DFT results

clean Ru(0001), (diisopropylamino)silane adsorbed, 1.01 nm² of surface per supercell by r2SCAN+rVV10 (remark: a lower, reacted state exists) → shortest distance from the molecule's H to the surface's Ru 1.97 Å, elongation of the molecule's most stretched C-H bond on adsorption 7 %, net Bader charge of the adsorbed molecule 0.05 e
methylated amorphous SiO2 (a model of SiOCH), with 2.8 Si-CH3 and 1.4 OH per nm², carrying the product of O-H* + Ru(EtCp)(dmpd) → O-Ru(EtCp)* + Hdmpd, H2 adsorbed, 1.45 nm² of surface per supercell by r2SCAN+rVV10 (remark: one patch of a glass that a learned potential made; the precursor's own reaction is doubtful; the slab may have a lower form) → shortest distance from the molecule's H to the surface's Ru 1.72 Å, elongation of the molecule's most stretched H-H bond on adsorption 16 %, net Bader charge of the adsorbed molecule -0.03 e